Within r2SCAN, Ti2OsPtSb2 (space group I-42d) is found to have a mean Bader charge (Ti) of 1.48 e, a mean Bader charge (Os) of -1.54 e, a mean Bader charge (Pt) of -1.63 e and a mean Bader charge (Sb) of 0.11 e.
Within r²SCAN+rVV10, triclinic ReH7C2O5 (space group P-1, #2) is found to have a mean Bader charge (Re) of 3.00 e, a mean Bader charge (H) of 0.15 e, a mean Bader charge (C) of 0.40 e and a mean Bader charge (O) of -0.98 e.
Within r²SCAN+U, rhombohedral SrLa3Mn3CrO12 (space group R3, #146) is found to have a mean Bader charge (Sr) of 1.62 e, a mean Bader charge (La) of 2.16 e, a mean Bader charge (Mn) of 1.86 e, a mean Bader charge (Cr) of 1.86 e and a mean Bader charge (O) of -1.30 e.
Within r²SCAN+rVV10, Cs3Sc2CrTe6 (space group C2/m) is found to have a mean Bader charge (Cs) of 0.74 e, a mean Bader charge (Sc) of 1.72 e, a mean Bader charge (Cr) of 1.09 e and a mean Bader charge (Te) of -1.12 e.
Within r²SCAN+rVV10, Be2Te7Cl6 (space group Pnnm) is found to have a mean Bader charge (Be) of 1.72 e, a mean Bader charge (Te) of 0.22 e and a mean Bader charge (Cl) of -0.83 e.
Within r2SCAN, LaNi3B (space group Imma) is found to have a mean Bader charge (La) of 1.47 e, a mean Bader charge (Ni) of -0.35 e and a mean Bader charge (B) of -0.42 e.
Within r2SCAN, K2TiH2F8 (space group P21/c) is found to have a mean Bader charge (K) of 0.92 e, a mean Bader charge (Ti) of 2.54 e, a mean Bader charge (H) of 0.75 e and a mean Bader charge (F) of -0.73 e.
Rh2SnBi (space group P-6m2) was studied in r2SCAN, where its mean Bader charge (Rh) equals -0.58 e, its mean Bader charge (Sn) equals 0.67 e and its mean Bader charge (Bi) equals 0.50 e.
CaMn6SiO12 (space group I41/acd) was studied in r²SCAN+U, where its mean Bader charge (Ca) equals 1.59 e, its mean Bader charge (Mn) equals 1.85 e, its mean Bader charge (Si) equals 3.31 e and its mean Bader charge (O) equals -1.33 e.
Y2CuAu3Al4 (space group P-4m2) was studied in r2SCAN, where its mean Bader charge (Y) equals 1.76 e, its mean Bader charge (Cu) equals -1.05 e, its mean Bader charge (Au) equals -2.95 e and its mean Bader charge (Al) equals 1.59 e.
monoclinic PdPt3Cu6 (space group P2_1/m, #11) was studied in r2SCAN, where its mean Bader charge (Pd) equals -0.32 e, its mean Bader charge (Pt) equals -0.47 e and its mean Bader charge (Cu) equals 0.29 e.
Within r2SCAN, K2NaMgF6 (space group Fm-3m) is found to have a mean Bader charge (K) of 0.90 e, a mean Bader charge (Na) of 0.89 e, a mean Bader charge (Mg) of 1.78 e and a mean Bader charge (F) of -0.75 e.